According to DFT-PBEsol, S at the N position in molybdenum mononitride (MoN) (P6₃/mmc, no. 194) (1 out of 16) has a length of lattice vector a of 2.858 Å, a c-axis length of 11.40 Å, a ⟨d⟩ from the doped site to its 6 NNs of 2.292 Å and a change in average atomic volume of 2.790 %.
At the DFT-PBE level, In at the Si position (site 3 of 5) in 15R-silicon carbide (R3m, no. 160) (1 out of 20) shows a length of lattice vector a of 3.115 Å, a c-axis length of 38.41 Å, a ⟨d⟩ from the doped site to its 4 NNs of 2.137 Å and a change in average atomic volume of 2.483 %.